At the vdW-DF-cx level, PdNi (100) (Pmmn) (8.1 Å thick film) shows a DOS near EF (about ±0.2 eV) of 1.829 states/eV per atom, a spin polarization around the Fermi energy of -78.54 % and a maximum site-projected spin moment of 0.929 μB.

At the r²SCAN level, a 2D sheet of 4H-NbSe₂ (P6̄m2) (3-layer slab) shows a DOS near EF (about ±0.2 eV) of 0.840 states/eV per atom.